Computed values

1. Al solute at the bcc Mo Σ7 (321)[-111] STGB, 1.08 at/nm² of solute: GGA-PBEsol (remark: the same calculation in r2SCAN missed its lab check) E_seg at the most stable site (reference: most stable site in bulk Mo, negative = bound) -0.34 eV